DFT results

| crystal | symmetry | system | method | remark | surface energy σ [J/m^2] |
|---|---|---|---|---|---|
| BaCsH₆Ir(110) | F-43m, No. 216 | slab thickness = 11.7 Å | rSCAN | doubtful: it includes the strain energy of another functional's geometry | 0.23 |
| AgBiNi₃Sn₂(010) | Cm, No. 8 | slab thickness = 6.3 Å | HSE06 | doubtful: it includes the strain energy of another functional's geometry | 0.92 |